revTPSS gives PdNiGe2 in P4mm a D(E) averaged from about 0.2 eV below to about 0.2 eV above E_F of 0.310 states/eV per atom and an avg. Fermi velocity v_F of 6.203 10⁵ m/s.
rev-vdW-DF2 predicts that Ta4SiC5 in R3m has a D(E) averaged from about 0.2 eV below to about 0.2 eV above E_F of 0.580 states/eV per atom.
HSE06 hybrid DFT predicts that TaOsAgO6 in P312 (+1% biaxial strain in the (0001) plane) has a D(E) averaged from about 0.2 eV below to about 0.2 eV above E_F of 0.108 states/eV per atom, a spin polarization near E_F of 100 % and a max. atomic spin moment m_s of 1.764 μB.
DFT-LDA predicts that Ga3AlNAs3 in R3m has a D(E) averaged from about 0.2 eV below to about 0.2 eV above E_F of 0.078 states/eV per atom.
GGA-PBEsol gives Pt2CoAl2 in I4/mmm a D(E) averaged from about 0.2 eV below to about 0.2 eV above E_F of 0.868 states/eV per atom, a spin polarization near E_F of -68.91 % and a max. atomic spin moment m_s of 1.614 μB.
LAK predicts that LaCo2B2 in I4/mmm (uniaxial strain ε = +1.5% along [001]) has a D(E) averaged from about 0.2 eV below to about 0.2 eV above E_F of 0.418 states/eV per atom.
WC predicts that LaAu2Li2 in I4/mmm (+1.6% (001) biaxial strain) has a D(E) averaged from about 0.2 eV below to about 0.2 eV above E_F of 0.487 states/eV per atom.
WC predicts that Pd5AuCd2 in I4/mmm has a D(E) averaged from about 0.2 eV below to about 0.2 eV above E_F of 0.676 states/eV per atom.
vdW-DF3-opt2 predicts that TiZnGa in P63/mmc has a D(E) averaged from about 0.2 eV below to about 0.2 eV above E_F of 0.418 states/eV per atom.
r2SCAN meta-GGA predicts that Pd5Cu4 in I4/mmm (+1% biaxial strain in the (100) plane) has a D(E) averaged from about 0.2 eV below to about 0.2 eV above E_F of 0.691 states/eV per atom, an energy difference ΔE with respect to the unstrained lattice of 2.086 meV atom⁻¹ and a mean in-plane normal stress in the tension-positive convention of 2.460 GPa.
OFR2 predicts that TiNbZn4 in F-43m (-3% (001) biaxial strain) has a D(E) averaged from about 0.2 eV below to about 0.2 eV above E_F of 1.007 states/eV per atom.
r2SCAN meta-GGA gives Mn6GaGe in P4/mmm (remark: not the ground state; doubtful: it relaxed to a cell whose proportions differ from the given one's by over 8%) a D(E) averaged from about 0.2 eV below to about 0.2 eV above E_F of 0.698 states/eV per atom, a spin polarization near E_F of -64.01 %, a max. atomic spin moment m_s of 3.420 μB and an orbital magnetic moment of the most magnetic element of 0.000 μB.